Computed values

ωB97M-V//ωB97X-D3(BJ) gives the gas-phase dissociative electron attachment e⁻ + TaBr5 → TaBr4 + Br⁻ (remark: not checked against measurements) a thermodynamic threshold energy at 0 K of -0.62 eV.
r²SCAN-D4//ωB97X-D3(BJ) gives WF2⁻ formation through loss of neutral OH in DEA to gaseous WF2(OH) (remark: not checked against measurements; a ground state's spin is unsure) a thermodynamic threshold energy at 0 K of 3.66 eV.
PBE0-D3(BJ)//ωB97X-D3(BJ) predicts that the gas-phase dissociative electron attachment e⁻ + Si(NH2) → Si⁻ + NH2 (remark: not checked against measurements) has a thermodynamic threshold energy at 0 K of 2.90 eV.
r²SCAN-D4//ωB97X-D3(BJ) predicts that the dissociative attachment of a free electron to TiF(NH2) (gas phase, products Ti(NH2)⁻ and F) (remark: not checked against measurements) has a thermodynamic threshold energy at 0 K of 6.05 eV.
PBE0-D3(BJ)//ωB97X-D3(BJ) gives dissociative electron attachment to gas-phase MoF2Cl3 yielding Cl⁻ and MoF2Cl2 (remark: not checked against measurements) a thermodynamic threshold energy at 0 K of -1.23 eV.
r²SCAN-D4//ωB97X-D3(BJ) gives the gas-phase dissociative ionization e⁻ + Fe(CO)2(NO)2 → Fe(CO)(NO)2 + CO⁺ + 2 e⁻ (remark: not checked against measurements) a thermodynamic threshold energy at 0 K of 15.58 eV.
ωB97M-V//ωB97X-D3(BJ) predicts that dissociative ionization of gaseous GeF2(OH) to GeF2⁺ + OH + 2e⁻ by electron impact (remark: not checked against measurements) has a thermodynamic threshold energy at 0 K of 13.37 eV.
PBE0-D3(BJ)//ωB97X-D3(BJ) gives the gas-phase ion-pair dissociation e⁻ + BiCl2 → BiCl⁺ + Cl⁻ + e⁻ (remark: not checked against measurements) a thermodynamic threshold energy at 0 K of 7.48 eV.
ωB97M-V//ωB97X-D3(BJ) predicts that the gas-phase ion-pair formation e⁻ + WOCl4(OH2) → WCl4(OH2)⁺ + O⁻ + e⁻ (remark: not checked against measurements) has a thermodynamic threshold energy at 0 K of 12.08 eV.
ωB97M-V//ωB97X-D3(BJ) predicts that the gas-phase dissociative ionization e⁻ + Sb(OEt)3 → Sb(OEt)2⁺ + OEt + 2 e⁻ (remark: not checked against measurements; a structure keeps a stray imaginary mode) has a thermodynamic threshold energy at 0 K of 10.03 eV.
ωB97M-V//ωB97X-D3(BJ) predicts that the gas-phase dissociative electron attachment e⁻ + SiCpH3 → SiH3⁻ + Cp (remark: not checked against measurements) has a thermodynamic threshold energy at 0 K of 1.56 eV.
B2GP-PLYP-D3(BJ)//ωB97X-D3(BJ) predicts that the gas-phase ion-pair dissociation e⁻ + ZrCl4(CO) → ZrCl3(CO)⁺ + Cl⁻ + e⁻ (remark: not checked against measurements) has a thermodynamic threshold energy at 0 K of 8.21 eV.
CCSD(T)//ωB97X-D3(BJ) gives F⁺ fragment ion production via e⁻ + SbOF → SbO + F⁺ + 2e⁻ in the gas phase (remark: not checked against measurements) a thermodynamic threshold energy at 0 K of 22.03 eV.
r²SCAN-D4//ωB97X-D3(BJ) gives the gas-phase dissociative ionization e⁻ + GaMe2(nBu) → GaMe2 + nBu⁺ (rearranged) + 2 e⁻ (remark: not checked against measurements) a thermodynamic threshold energy at 0 K of 9.91 eV.
B2GP-PLYP-D3(BJ)//ωB97X-D3(BJ) predicts that dissociative electron ionisation of an isolated GeClI3 molecule into GeI3⁺, atomic chlorine and 2 outgoing electrons (remark: not checked against measurements) has a thermodynamic threshold energy at 0 K of 10.99 eV.
r²SCAN-D4//ωB97X-D3(BJ) predicts that the gas-phase dissociative electron attachment e⁻ + Zr(CH2SiMe3)Cl3 → Zr(CH2SiMe3)Cl2⁻ + Cl (remark: not checked against measurements; a ground state's spin is unsure) has a thermodynamic threshold energy at 0 K of 4.05 eV.
CCSD(T)//ωB97X-D3(BJ) predicts that the gas-phase dissociative ionization e⁻ + AlH(nPr) → Al(nPr)⁺ + H + 2 e⁻ (remark: not checked against measurements) has a thermodynamic threshold energy at 0 K of 9.43 eV.
B2GP-PLYP-D3(BJ)//ωB97X-D3(BJ) gives the dissociative attachment of a free electron to SeH(SH) (gas phase, products Se(SH)⁻ and H) (remark: not checked against measurements) a thermodynamic threshold energy at 0 K of 0.85 eV.
PBE0-D3(BJ)//ωB97X-D3(BJ) predicts that the gas-phase dissociative electron attachment e⁻ + NbCl5(OH2) → NbCl4(OH2) + Cl⁻ (remark: not checked against measurements) has a thermodynamic threshold energy at 0 K of -0.65 eV.
PBE0-D3(BJ)//ωB97X-D3(BJ) gives the gas-phase dissociative electron attachment e⁻ + Ni(CO)3(OH2) → Ni(CO)2(OH2)⁻ (as loosely held pieces) + CO (remark: not checked against measurements; the double hybrid and the other functionals disagree) a thermodynamic threshold energy at 0 K of 0.52 eV.
B2GP-PLYP-D3(BJ)//ωB97X-D3(BJ) gives the gas-phase dissociative ionization e⁻ + AlF3(NCMe) → AlF2(NCMe) + F⁺ + 2 e⁻ (NCMe: acetonitrile) (remark: not checked against measurements) a thermodynamic threshold energy at 0 K of 24.50 eV.
B2GP-PLYP-D3(BJ)//ωB97X-D3(BJ) gives the gas-phase dissociative electron attachment e⁻ + Co(C2Me2)(CO)(NO) → Co(C2Me2)(NO)⁻ + CO (C2Me2: 2-butyne) (remark: not checked against measurements) a thermodynamic threshold energy at 0 K of 0.78 eV.
PBE0-D3(BJ)//ωB97X-D3(BJ) predicts that the gas-phase dissociative electron attachment e⁻ + Rh(EtCp)(C2H4) → Rh(EtCp)⁻ + C2H4 (remark: not checked against measurements) has a thermodynamic threshold energy at 0 K of 1.32 eV.
B2GP-PLYP-D3(BJ)//ωB97X-D3(BJ) predicts that the gas-phase ion-pair dissociation e⁻ + RuCl(OH) → Ru(OH)⁺ + Cl⁻ + e⁻ (remark: not checked against measurements) has a thermodynamic threshold energy at 0 K of 8.30 eV.
B2GP-PLYP-D3(BJ)//ωB97X-D3(BJ) gives the gas-phase dissociative electron attachment e⁻ + MgH(OEt) → Mg(OEt) + H⁻ (remark: not checked against measurements) a thermodynamic threshold energy at 0 K of 2.35 eV.
B2GP-PLYP-D3(BJ)//ωB97X-D3(BJ) gives the gas-phase dissociative electron attachment e⁻ + BH(CO) → BH⁻ + CO (remark: not checked against measurements) a thermodynamic threshold energy at 0 K of 1.86 eV.
B2GP-PLYP-D3(BJ)//ωB97X-D3(BJ) gives the OH⁺ + CrO2 + 2e⁻ fragmentation channel of gas-phase CrO2(OH) under electron impact (remark: not checked against measurements; the double hybrid and the other functionals disagree; spin-contaminated) a thermodynamic threshold energy at 0 K of 15.61 eV.
CCSD(T)//ωB97X-D3(BJ) predicts that the gas-phase ion-pair formation e⁻ + MoCl2(NMe2) → MoCl(NMe2)⁺ + Cl⁻ + e⁻ (remark: not checked against measurements) has a thermodynamic threshold energy at 0 K of 7.65 eV.
ωB97M-V//ωB97X-D3(BJ) predicts that the gas-phase dissociative electron attachment e⁻ + SiMe2(OH)2 → SiMe2(OH) + OH⁻ (remark: not checked against measurements) has a thermodynamic threshold energy at 0 K of 4.09 eV.
ωB97M-V//ωB97X-D3(BJ) predicts that the gas-phase dissociative electron attachment e⁻ + GeMe3(NHtBu) → GeMe2(NHtBu) + CH3⁻ (remark: not checked against measurements) has a thermodynamic threshold energy at 0 K of 3.26 eV.
PBE0-D3(BJ)//ωB97X-D3(BJ) gives H⁺ fragment ion production via e⁻ + ZnH(NH2) → Zn(NH2) + H⁺ + 2e⁻ in the gas phase (remark: not checked against measurements) a thermodynamic threshold energy at 0 K of 16.97 eV.
r²SCAN-D4//ωB97X-D3(BJ) gives dissociative electron ionisation of an isolated WO2Br molecule into WOBr⁺, atomic oxygen and 2 outgoing electrons (remark: not checked against measurements) a thermodynamic threshold energy at 0 K of 15.66 eV.